Calculated properties

When an In dopant on a Zn site (site 2 of 2) in CdHgTe₃Zn in P3m1, No. 156 (sublattice concentration 1/8) is calculated with r2SCAN+D4 (remark: doubtful), the energy of substitution is 0.75 eV.
When Hf₃Pt₂Sc in Pmc2₁, No. 26 is calculated with r2SCAN+SOC, the D(E) averaged from about 0.4 eV below to about 0.4 eV above E_F is 0.516 states/eV per atom.
We ran HSE on Na substituting for Sr in SrZrPI in R3m (1 in 7) (remark: doubtful: the average over energy may be far from the value at the Fermi level itself, and can even change the other way) and found that its D(E) averaged from about 0.4 eV below to about 0.4 eV above E_F is 0.309 states/eV per atom.
When a Ta dopant on a Zr site (site 3 of 3) in CNNbZr in P3m1, No. 156 (sublattice concentration 1/12) is calculated with GGA-PBEsol, the energy of substitution is 0.55 eV.
When Ag₄AlGa in Pmc2₁, No. 26 is calculated with AM05, the D(E) averaged from about 0.4 eV below to about 0.4 eV above E_F is 0.281 states/eV per atom.
When neutral Co on the Zn site in CoMnRhZn in F-43m, No. 216 (32 atoms per supercell) is calculated with r²SCAN, the D(E) averaged from about 0.4 eV below to about 0.4 eV above E_F is 0.879 states/eV per atom, the spin polarization P close to the Fermi level is -30.23 %, the total magnetic moment per cell is 45.49 μB and the maximum local spin moment is 3.742 μB.
When AlCu₂Ta (110) in P4mm, No. 99 (6.0 Å thin film) is calculated with r²SCAN, the average nearest-neighbour interatomic distance is 2.517 angstrom, the height difference between the highest and lowest nuclei in the film is 4.255 angstrom and the smallest interatomic separation is 2.438 angstrom.
We ran PET-MAD-S 1.6 (machine-learned potential) on Sn2PbMg2Se2Te3 in Immm and found that its volume per atom is 28.5 Å^3/atom.
When GeK₂MgSe₄ (100) in I-42m, No. 121 (11.9 Å thin film) is calculated with SCAN (remark: doubtful: it includes the strain energy of another functional's geometry), the E_surf is 0.27 J/m².
When the (110) surface of Tl5BiTe4 in C2/m (8.8 Å film) is calculated with HSE, the EA is 3.31 eV.
We ran PET-OMAD-S (machine-learned potential) on Cs₂KMg₂Te₄Tl in Cm, No. 8 (remark: doubtful: the cell and its end members may not have kept one structure) and found that its enthalpy of mixing ΔH_mix from the C2/m end members CsMgTlTe₂ and CsMgKTe₂ is 6.334 meV atom⁻¹.
We ran r2SCAN+D3(BJ) on a Mo dopant on a Ga site in chalcopyrite silver thiogallate (sublattice concentration 1/10) and found that its energy of substitution is 2.13 eV.
When a Bi dopant on a Te site in MoSe₃SnTe in P3m1, No. 156 (sublattice concentration 1/4) is calculated with HSEsol, the D(E) averaged from about 0.4 eV below to about 0.4 eV above E_F is 0.180 states/eV per atom.
When CaInN in P4/nmm, No. 129 is calculated with GGA-PBEsol, the bulk elastic modulus is 77 GPa.
We ran HSE on neutral Ge on the Te site (next to 1 Ag, 2 Ge and 3 La) in AgGeLaTe₃ in P2₁/m, No. 11 (24 atoms per supercell) and found that its calculated largest spacing between adjacent energy levels near the Fermi level is 0.625 eV and its calculated ε(lowest unoccupied) − ε(highest occupied) is 0.197 eV.
When Co₂Mo₂W (110) in I4mm, No. 107 (4.4 Å thin film) is calculated with HSE, the calculated energy gap is 0.00 eV.